DFT results

Formula & Space group & System & Functional & WF [eV] \\
\hline
tetragonal MgTaPt$_{2}$ & P4/mmm & (110)-oriented surface, 12.1-Å-thick slab & DFT-HSE06 & 4.48 \\
AgSnMnTe$_{3}$ & - & (001)-oriented slab, around 9 Å in thickness, indices relative to the ordered structure's axes, outermost Te exchanged for S & DFT-r2SCAN & 5.16 \\
tetragonal Ca$_{3}$AgIn$_{2}$ & P4/mmm & (110)-oriented surface, 7.8-Å-thick slab & vdW-DF3-opt2 & 3.52 \\
Ca$_{2}$AlSi & - & (010)-oriented slab, around 11 Å in thickness, indices relative to the ordered structure's axes, outermost Ca exchanged for Li & DFT-PBEsol & 3.88 \\